At the r2SCAN meta-GGA level, CsNbTeO₆ (P4₁22, #91) shows a density of 5.40 g/cm³, an energy above competing phases of -75 meV/atom and a cohesive energy of 5.02 eV/atom.